DFT results

[r2SCAN+rVV10] bare bixbyite In2O3(111), etch step SOCl2(g) → Cl (on 2 In) + SOCl (on 1 In and 1 O), with the surface's In-O parted (SOCl2 breaking its S-Cl bond), 1.78 nm² cell: scissile Cl–S bond length in the transition structure = 2.47 Å